First-principles data

With r²SCAN, we obtain for Ba9B60O20 (space group C2) a G of 134 GPa and a Young's modulus of elasticity of 313 GPa.
With r²SCAN+U, we obtain for O8P2V3 (space group Cmce, orthorhombic) a G of 87 GPa and a Young's modulus of elasticity of 218 GPa.
Calculations on KNOSi (space group Ima2, orthorhombic) with r²SCAN yield a G of 63 GPa and a Young's modulus of elasticity of 158 GPa.
Calculations on Mo2ReC3 (space group P-62m) with r²SCAN yield a G of 283.9 GPa and a Young's modulus of elasticity of 686 GPa.
With r²SCAN, we obtain for B3Mn4V (space group I4/mcm, tetragonal) a G of 165 GPa and a Young's modulus of elasticity of 392 GPa.
Calculations on FeGaLiNb (space group F-43m, cubic) with r²SCAN yield a G of 85 GPa and a Young's modulus of elasticity of 208 GPa.
Calculations on Mn3O8Si (space group Pmc21, orthorhombic) with r²SCAN+U yield a G of 95 GPa and a Young's modulus of elasticity of 238 GPa.
With r²SCAN, we obtain for SbTm (space group Fm-3m, cubic) a G of 43.8 GPa and a Young's modulus of elasticity of 108 GPa.
With r²SCAN, we obtain for LiBe4N3 (space group P3m1) a G of 111 GPa and a Young's modulus of elasticity of 272 GPa.
Calculations on AlGaO3 (space group R-3, rhombohedral) with r²SCAN yield a G of 127 GPa and a Young's modulus of elasticity of 325 GPa.
With r²SCAN+U, we obtain for NiO4RuZn (space group P4122, tetragonal) a G of 61 GPa and a Young's modulus of elasticity of 166 GPa.
Calculations on Ca2O7Sb2 (space group P3121, trigonal) with r²SCAN yield a G of 93 GPa and a Young's modulus of elasticity of 233 GPa.